According to r²SCAN+rVV10, Al4HfZrC5 (space group R3m) (-3% biaxial strain in the (0001) plane) has a density of states within about 0.4 eV of the Fermi level of 0.148 states/eV per atom. At the r²SCAN+D3(BJ) level, TaNbSeSTe2 (space group P3m1) shows a density of states within about 0.4 eV of the Fermi level of 0.695 states/eV per atom. At the GGA-PBEsol level, Ca2ZrTiO6 (space group Fm-3m) shows an energy of formation of -3.20 eV per atom. According to PBE+D3(BJ), Si2GeO6 (space group C222) (+2% biaxial strain in the (100) plane, other dimensions held) has a mean electron mass of 0.53 electron masses. At the GGA-PBE level, Mo2CoCu (space group Pmm2) (at 8 GPa) shows a density of states at the Fermi level of 0.872 states/eV per atom and a mean Fermi velocity of 3.175 10⁵ m/s. At the MS2 level, ZnTe (space group F-43m) (+2.4% biaxial strain parallel to (001)) shows an energy relative to the unstrained cell of 6.431 meV/atom and a mean in-plane stress, positive in tension of 1.513 GPa. According to GGA-PBEsol, TiPdAgIn (space group F-43m) has a density of 9.394 g/cm³, a mean distance to the nearest neighbour of 2.787 Å, a lattice constant a of 6.436 Å and a mean distance from the In site to its 8 nearest neighbours of 2.787 Å. At the HSE level, Na2CoSnO4 (space group C2/m) shows a largest spin moment on one atom of 2.630 μB. At the GGA-PBE level, Ba2Ru2N3F3 (space group Fmm2) (uniaxially strained by -1.6% along [100]) shows a density of states within about 0.2 eV of the Fermi level of 0.178 states/eV per atom, an energy relative to the unstrained cell of 0.941 meV/atom and a uniaxial stress, positive in tension of -1.022 GPa. According to EAM (force field), Ti2TaWCo8 (space group R3m) has a volume of 13.0 Å³ per atom. According to MACE-MPA-0 (machine-learned potential), Tl2Ba2CuO6 (space group I4/mmm) ((100) in-plane biaxial strain of +2.25%, no out-of-plane cell relaxation) has an energy relative to the unstrained cell of 8.277 meV/atom and a mean in-plane stress, positive in tension of 3.361 GPa. At the optB88-vdW level, Zn (space group I-43d) shows a density of states within about 0.2 eV of the Fermi level of 0.319 states/eV per atom. At the GGA-PBEsol level, Sc4In2SbAs (space group P4/mmm) shows a volume of 21.1 Å³ per atom. At the r²SCAN level, stannite-type Cu2MnSnSe4 shows a volume of 23.7 Å³ per atom. At the PET-MAD-S 1.6 (machine-learned potential) level, BaAu2 (space group P6/mmm) shows an energy of formation of -0.83 eV per atom. At the GW (G0W0 from LDA) level, B4 MgO shows a computed band gap of 5.84 eV. As measured, MgO (rock-salt, Fm-3m) has a band gap of 7.8 eV (approximate).